Computed values

tetragonal SrVNiAs2 in P4/nmm by r2SCAN => density 5.90 g/cm3, E_coh 4.15 eV atom⁻¹, density of states at the Fermi energy 0.51 per eV per atom
trigonal Mn2CH2 in P-3m1 by r2SCAN => volume 7.0 Å³/atom
orthorhombic BaSiO3 (barium metasilicate) in Pna2_1 by HSE06 => E_form -3.09 eV atom⁻¹ [experimental value: BaSiO3 (P212121): formation enthalpy = -388.7 kcal/mol (298 K)]
orthorhombic TaPO2N2 in Fdd2 by r²SCAN+rVV10 => theoretical Eg^dir 2.98 eV